## TiSnPt2S7Te in Cm, #8
HSE06 results
remark: doubtful: it includes the strain energy of another functional's geometry
energy of mixing ΔE_mix (reference states: Sn2Pt2S7Te and Ti2Pt2S7Te, both in space group Cm): 16.43 meV per atom